DFT results

When the reaction HCOOH → CHO2* + H* (by C-H scission, on the surface's metal atoms) on bare (100) face of TiN (1.16 nm² periodic slab model) is calculated with rev-vdW-DF2//r²SCAN+rVV10 (remark: not checked against measurements), the reaction energy before product desorption, relative to the separated reactants, with the surface annealed is -0.32 eV.
We ran RPBE//rev-vdW-DF2 on the splitting of adsorbed Al(CH3CH(CH2)CH3)3I into surface-bound Al(CH3CH(CH2)CH3)3 and one iodine adatom on the aluminum-terminated (110) face of Al3Ta (remark: this method puts whole depositions too far uphill) and found that its energy change of the surface reaction, each species adsorbed on its own is 0.19 eV.
We ran r²SCAN+rVV10 on the reaction Ru(EtCp)2 → C14H17Ru* + H* (by C-H scission; Ru(EtCp)2 = bis(ethylcyclopentadienyl)ruthenium) at a full inhibitor layer of 2,2,6,6-tetramethyl-3,5-heptanedione (enol) (bound by Hthd → C11H19O2* + ½ H2; 1.3 per nm²), less one molecule per cell, on bare Cu(111) surface (1.48 nm² periodic slab model) (remark: not checked against measurements; no path to this product was searched; the inhibitors move aside, over an unknown barrier) and found that its energy change of reaction from isolated reactants to adsorbed products is -0.99 eV.
When the fragmentation of surface-bound SiCl2N(C(CH3)(NCH3))(CH3) into SiCl2 and N,N'-dimethylacetamidinate (Me-amd) adsorbates on MnP-type RhSi(011) with silicon termination (lattice constants b < a < c) (Me-amd: N,N'-dimethylacetamidinate) is calculated with rev-vdW-DF2 (remark: not checked against measurements), the energy change of the surface reaction, each species adsorbed on its own is -0.07 eV.
When the reaction cyclo[C(CH2CH3)(SiI)CHCHCHCH]* → (EtCp)* + SiI* on Ni/Si-terminated NiSi(111) is calculated with rev-vdW-DF2 (remark: not checked against measurements), the energy change of the surface reaction, each species adsorbed on its own is -1.00 eV.
When surface decomposition of MoO(OH)* to MoO2* + H* on the Si termination of Mo5Si3(110) is calculated with r²SCAN+rVV10//rev-vdW-DF2 (remark: this method puts whole depositions too far uphill), the energy change of the surface reaction, each species adsorbed on its own is -0.24 eV.
We ran rev-vdW-DF2 on COH(a) → OH(a) + C(a) on the molybdenum (111) surface (remark: not checked against measurements) and found that its energy change of the surface reaction, each species adsorbed on its own is -1.20 eV.
We ran optB88-vdW//rev-vdW-DF2 on the conversion of adsorbed CH3C(O)O and adsorbed oxygen into adsorbed CH2C(O)O and adsorbed OH on Ni(111) (remark: not checked against measurements) and found that its energy change of the surface reaction, each species adsorbed on its own is 0.88 eV.
We ran RPBE//r²SCAN+rVV10 on the reaction P (adatom) + Si (top layer) → P (top layer) + Si (adatom) (an adatom's exchange into the top layer) on clean strained-Si (001) surface (2×1, +3.0% in-plane strain) (2.51 nm² simulation cell) (remark: not checked against measurements; a bare dimer is flat rather than buckled in some state; its electronic state is in doubt; on this stretched face a flat dimer may be lower) and found that its reaction energy ΔE is -0.18 eV.
We ran rev-vdW-DF2//r²SCAN+rVV10 on the reaction Mo(MeCp)(CO)2(NO) → Mo(MeCp)(CO)(NO)* + CO (Mo(MeCp)(CO)2(NO) = dicarbonyl(methylcyclopentadienyl)(nitrosyl)molybdenum) on AlN(0001), with NH2 on three in four of the top Al atoms and NH3 on the rest (1.00 nm² cell) (remark: not checked against measurements; the polar slab has an unscreened field) and found that its energy change of reaction from isolated reactants to adsorbed products is 0.64 eV, its E(separated products) − E(separated reactants) is 0.83 eV and its product desorption energy is 0.18 eV.
When the reaction Ru(tmm)(CO)3 → C7H5O3Ru* + H* (by C-H scission; Ru(tmm)(CO)3 = tricarbonyl(trimethylenemethane)ruthenium) at a full inhibitor layer of HCOOH (bound by HCOOH → CHO2* + ½ H2; 7.6 per nm²), less one molecule per cell, on bare Ru(0001) surface (1.57 nm² periodic slab model) is calculated with optB88-vdW//r²SCAN+rVV10 (remark: not checked against measurements; the inhibitors move aside, over an unknown barrier), the energy change of reaction from isolated reactants to adsorbed products is 0.96 eV.
We ran optB88-vdW//r²SCAN+rVV10 on the reaction Hf(NMe2)4 → C8H23HfN4* + H* (by C-H scission; Hf(NMe2)4 = tetrakis(dimethylamido)hafnium) at a full inhibitor layer of butanal (bound by butanal → C4H7O* + H*; 3.8 per nm²) on bare (001) face of TiSi2 in the C54 structure (Strukturbericht notation) (1.57 nm² periodic slab model) (remark: not checked against measurements; a product has no bond to the surface, and might desorb; the inhibitors move aside, over an unknown barrier; the slab has a lower form) and found that its energy change of reaction from isolated reactants to adsorbed products is -0.28 eV.
When the reaction SiI2N(C(CH3)(NCH3))(CH3)* → Me-amd* + SiI2* on Si-terminated CoSi2(111) (Me-amd: N,N'-dimethylacetamidinate) is calculated with r²SCAN+rVV10//rev-vdW-DF2 (remark: not checked against measurements), the energy change of the surface reaction, each species adsorbed on its own is 0.06 eV.
We ran RPBE//r²SCAN+rVV10 on the etch step (*Ge)(*GeF)(*Si)SiF + F(g) → (*Ge)(*Si)SiF2 + *GeF• (F• breaking the Si-Ge dimer bond, from the Si side) on Si0.5Ge0.5(100)-(2×1), with one F on each dimer atom (at a site where one Si atom starts bonded to F at 1.59, Si at 2.36, Ge at 2.39, Ge at 2.47 Å, 1.22 nm² cell) (remark: not checked against measurements; one random arrangement of the alloy) and found that its product energy with respect to the separated reactants is -4.01 eV.
We ran rev-vdW-DF2//r²SCAN+rVV10 on the reaction O-H* + BCl3 → O-BCl2* + HCl on amorphous HfO2 surface with an OH density of 6.7 nm⁻² (1.19 nm² periodic slab model) (remark: not checked against measurements; one patch of a glass that a learned potential made) and found that its E(separated products) − E(separated reactants) is -0.91 eV.
When the reaction [C2H5O]* + Hf(NMe2)4 → NMe2* + [C2H5O]Hf(NMe2)3 (Hf(NMe2)4 = tetrakis(dimethylamido)hafnium) at a full inhibitor layer of ethanol (bound by EtOH + OH* → C2H5O* + H2O; 4.7 per nm²) on amorphous Ta2O5 with 4.7 OH per nm² (1.27 nm² cell) is calculated with optB88-vdW//r²SCAN+rVV10 (remark: not checked against measurements; in the adsorbed product the ligand only bridges to the surface; one patch of a glass that a learned potential made; the slab has a lower form), the energy change of reaction from isolated reactants to adsorbed products is -1.47 eV.
We ran r²SCAN+rVV10 on the etch step (*Ge)2(*SiF)SiF + F2(g) → (*Ge)2SiF2 + *SiF2 (F2 breaking the Si-Si dimer bond; Ge in place of two of the site's Si neighbours) on Si(100) 2×1 with both atoms of every dimer bearing one F (in-plane supercell area: 1.18 nm2) (remark: not checked against measurements) and found that its product energy with respect to the separated reactants is -8.57 eV.
We ran r²SCAN+rVV10 on the reaction [C4H10O3P]* + Mo(PhEt)2 → [C4H10O3P]Mo(PhEt)* + PhEt (Mo(PhEt)2 = bis(ethylbenzene)molybdenum) at a full inhibitor layer of butylphosphonic acid (bound by BuPO3H2 + OH* → PC4H10O3* + H2O; 3.4 per nm²), less one molecule per cell, on amorphous SiO2 surface with an OH density of 4.1 nm⁻² (1.45 nm² periodic slab model) (remark: not checked against measurements; one patch of a glass that a learned potential made; the slab has a lower form) and found that its E(separated products) − E(separated reactants) is 2.52 eV.
When the cleavage of adsorbed CH3NC(CH3)(O)NCH3 into a surface-bound N,N'-dimethylacetamidinate ligand and one oxygen adatom on Ir(111) (Me-amd: N,N'-dimethylacetamidinate) is calculated with RPBE//rev-vdW-DF2 (remark: not checked against measurements), the energy change of the surface reaction, each species adsorbed on its own is -0.99 eV.
When *SiCl3CH2CHCH2 → *CH2CHCH2 + *SiCl3 on the Si-terminated (111) facet of NiSi2 is calculated with RPBE//rev-vdW-DF2 (remark: not checked against measurements), the energy change of the surface reaction, each species adsorbed on its own is -0.30 eV.
We ran rev-vdW-DF2 on r²SCAN+rVV10 geometries on the reaction P=O + H2O → P(OH)-OH of one molecule with one P=O bond in BPSG oxide with atomic ratios B/Si = 3/14 and P/Si = 2/14 (simulation cell Si28B6P4O75) (mean of representative bonds, n = 3) (remark: the same calculation in r2SCAN+rVV10 missed its lab check on reaction energies; the glass is a bond-switching model) and found that its energy change on reaction, starting from the free gas and the gas-free glass (negative when favoured) is -0.02 eV.
We ran r²SCAN+rVV10//rev-vdW-DF2 on H loss from Ta(CH3O)(NH)* to give Ta(CH3O)N* and H* on the N-terminated (10-11) facet of epsilon-TaN (remark: this method puts whole depositions too far uphill) and found that its energy change of the surface reaction, each species adsorbed on its own is -0.72 eV.
We ran rev-vdW-DF2//r²SCAN+rVV10 on the reaction N-[C3H7Cl2Si]* + HfCl4 → N-HfCl3* + [C3H7Cl2Si]Cl at a full inhibitor layer of trichloro(propyl)silane (bound by Si(nPr)Cl3 + H* → SiC3H7Cl2* + HCl; 2.6 per nm²), less one molecule per cell, on amorphous Si3N4 with 4.3 NH2 and 4.3 NH per nm² (1.16 nm² cell) (remark: not checked against measurements; its edge-sharing tetrahedra may be unusually reactive; one patch of a glass that a learned potential made; the slab has a lower form) and found that its energy change of reaction from isolated reactants to adsorbed products is -0.09 eV and its E(separated products) − E(separated reactants) is 0.56 eV.
We ran optB88-vdW//r²SCAN+rVV10 on the reaction HfCl4 → HfCl3* + Cl* at a full inhibitor layer of 1,2,4-triazole (bound by triazole → C2H3N3*; 2.7 per nm²), less one molecule per cell, on bare W(110) surface (1.48 nm² periodic slab model) (remark: not checked against measurements) and found that its energy change of reaction from isolated reactants to adsorbed products is -2.87 eV.
We ran rev-vdW-DF2 on CH3N(C)CH2* → CH3N(C)CH* + H* on Rh(111) (remark: not checked against measurements) and found that its energy change of the surface reaction, each species adsorbed on its own is 0.17 eV.
We ran RPBE//rev-vdW-DF2 on the surface reaction AlHF_ads → AlF_ads + H_ads on RhAl(110), Al/Rh termination (remark: this method puts whole depositions too far uphill; a bond is so stretched that an adsorbate may be little more than its pieces) and found that its energy change of the surface reaction, each species adsorbed on its own is -0.13 eV.
When the reaction MoI* → Mo* + I* on Si-terminated Mo3Si(110) is calculated with optB88-vdW//rev-vdW-DF2 (remark: this method puts whole depositions too far uphill), the energy change of the surface reaction, each species adsorbed on its own is 0.76 eV.
When CH3CCH2* → CH2CCH2* + H* on Co(0001) is calculated with optB88-vdW//rev-vdW-DF2 (remark: not checked against measurements; the program warned about an electronic state), the energy change of the surface reaction, each species adsorbed on its own is 0.09 eV.